{"formula": "TaVSi2Sb2", "sg": "P4mm", "xc": "GGA-PBEsol", "near-Fermi-level density of states (DOS, window half-width ≈ 0.4 eV) [states/eV per atom]": 0.292}